Calculated properties

When Y3TiAl8 (R3m) is calculated with DFT (r2SCAN), the formation energy is -0.50 eV/atom.

When Ra$_{2}$La$_{2}$MgTi$_{3}$O$_{12}$ (R$\bar{3}$m, No. 166) is calculated with r2SCAN shifted to the HSE06 gap, the onset of direct absorption at 1 per μm is 3.97 eV, the computed onset above band gap is 0.05 eV, the onset of direct absorption at 10 per μm is 4.27 eV, the direct absorption at 589 nm is 0.00 per μm and the efficiency of an ideal solar cell 0.5 μm thick by direct absorption is 0.0 %.